First-principles data

AgIn2AsTe2 (I-4m2) | Boltzmann equation in r2SCAN (remark: without scattering by electrons) | ratio of the best direction's lattice thermal conductivity to the worst's at 300 K by the Boltzmann equation in r2SCAN: 1.68 | lattice thermal conductivity in its worst direction at 300 K by the Boltzmann equation in r2SCAN: 1.72 W/(m K) | mean lattice thermal conductivity in r2SCAN at 300 K: 2.5 W/(m K)
Fe$_3$ZnC (R$\bar{3}$m, no. 166) | r2SCAN+DMFT at 600 K with a fixed double counting, paramagnetic, with an assumed rate for phonons | resistivity at 600 K by DMFT: 137 μΩ cm | paramagnet's Seebeck coefficient at 600 K by DMFT: -1 μV/K
PbZrO$_4$(213) slab (I4$_1$/a, no. 88) | DFT (r2SCAN) | surface energy: 1.12 J/m2
ZrMo$_3$N$_4$ (Pm$\bar{3}$m, no. 221) | DFT (PBEsol) | formation energy: -0.64 eV/atom
Cu2GaAlO4 (P-3m1) | DD-RSH-CAM with spin-orbit coupling | calculated excess of the least direct gap over the band gap by DD-RSH-CAM: 1.44 eV
2H-cuprous chromite | Boltzmann equation in r2SCAN+U | share of the lattice thermal conductivity that is tunnelling between modes at 300 K by the Boltzmann equation in r2SCAN+U: 0.00 % | mean width of the phonons, as a share of their frequency, in r2SCAN+U at 300 K: 0.7 %
L21 Mn$_2$CoAl | DFT (r2SCAN) | formation energy: -0.32 eV/atom
Y$_3$Sb$_2$Te (P$\bar{3}$m1, no. 164) | DFT (r2SCAN) | formation energy: -1.49 eV/atom
alumina (Pbcn, no. 60) | Boltzmann equation in r2SCAN | share of the lattice thermal conductivity that is tunnelling between modes at 300 K by the Boltzmann equation in r2SCAN: 4.00 % | ratio of the best direction's lattice thermal conductivity to the worst's at 300 K by the Boltzmann equation in r2SCAN: 1.20 | lattice thermal conductivity in its worst direction at 300 K by the Boltzmann equation in r2SCAN: 19.54 W/(m K) | mean width of the phonons, as a share of their frequency, at 300 K by the Boltzmann equation in r2SCAN: 0.90 % | mean lattice thermal conductivity at 300 K by the Boltzmann equation in r2SCAN: 20.88 W/(m K) | mean lattice thermal conductivity in r2SCAN at 300 K in grains of 20 nm: 9.05 W/(m K) [experiment: Al2O3 (α, R-3c): thermal conductivity 40 W/(m K) (approximate)]
LaNd$_3$Ga$_4$O$_{12}$ (Pm, no. 6) | DFT (r2SCAN) | lattice thermal conductivity along a at 300 K by the Boltzmann equation in r2SCAN: 6.33 W/(m K) | lattice thermal conductivity along b at 300 K by the Boltzmann equation in r2SCAN: 5.67 W/(m K) | lattice thermal conductivity along c at 300 K by the Boltzmann equation in r2SCAN: 4.89 W/(m K) | free path beyond which half of the heat is carried at 300 K by the Boltzmann equation in r2SCAN: 47.7 nm | mean lattice thermal conductivity with one isotope of each element at 300 K by the Boltzmann equation in r2SCAN: 5.66 W/(m K) | share of the heat-carrying phonons' scattering that is by four-phonon collisions at 300 K by the Boltzmann equation in r2SCAN: 4.3 %
YBiO$_4$(010) slab (P2/c, no. 13) | DFT (r2SCAN) | surface energy: 1.03 J/m2
CoAl$_2$Si$_2$ (C2/m, no. 12) | DFT (r2SCAN) | bulk modulus: 135 GPa
PaRhAl$_5$(101) slab (P4/mmm, no. 123) | DFT (r2SCAN) | work function: 3.48 eV
Sc$_2$IrCd (P4/mmm, no. 123) | G0W0 from r2SCAN | lifetime of electrons at 2 eV by G0W0: 4.5 fs | inelastic mean free path of electrons at 2 eV by G0W0: 0.9 nm | inelastic mean free path of electrons at 5 eV by G0W0: 0.4 nm | lifetime of holes at 2 eV by G0W0: 7.4 fs | inelastic mean free path of holes at 2 eV by G0W0: 4.0 nm
CsCl-type ScCo | r2SCAN, harmonic | top of the phonon spectrum by r2SCAN: 314 cm⁻¹ | lowest phonon among the waves that double the cell (negative if imaginary) by r2SCAN: 143 cm⁻¹ | ratio of the lowest phonon gap's upper edge to its lower (1 if there is no gap) by r2SCAN: 1 | harmonic heat capacity per volume at 298 K by r2SCAN: 2.485 MJ/(m³·K)
Ba$_3$Hf$_2$O$_7$ (I4/mmm, no. 139) | B3LYP (remark: without LO-TO splitting) | highest zone-center phonon: 657 cm-1
SrLaMgTaO$_6$(010) slab (Pc, no. 7) | r2SCAN+rVV10 | surface energy: 1.59 J/m2
LiTi$_2$S$_4$(20$\bar{1}$) slab (C2/m, no. 12) | r2SCAN+rVV10 | work function: 5.05 eV
Ca$_2$Ir$_3$Al$_9$ (Cmcm, no. 63) | DFT (r2SCAN) | bulk modulus: 120 GPa
V$_3$SCl$_7$ (P3m1, no. 156), temperature: 300 | Boltzmann equation in the hybrid HSE06+D3 (remark: without scattering by spins) | mean lattice thermal conductivity at 300 K by the Boltzmann equation in HSE06: 4.28 W/(m K) | lattice thermal conductivity in its worst direction at 300 K by the Boltzmann equation in HSE06: 1.61 W/(m K) | ratio of the best direction's lattice thermal conductivity to the worst's at 300 K by the Boltzmann equation in HSE06: 3.50
Y$_2$Ni$_2$Sn (Immm, no. 71) | DFT (PBEsol) | magnetic moment: 0.00 μB/atom
RaV$_{13}$O$_{18}$ (P1, no. 1) | r2SCAN+U with the gap of HSE06, with independent particles | film's extinction coefficient k at 193 nm: 0.38 | film's refractive index n at 193 nm: 2.24
V$_3$GaN (Cmcm, no. 63) | DFT (r2SCAN) | shear modulus: 95 GPa | Young's modulus: 236 GPa
Co3Ni5 (P2/m) | DFT (r2SCAN) | bulk modulus: 220 GPa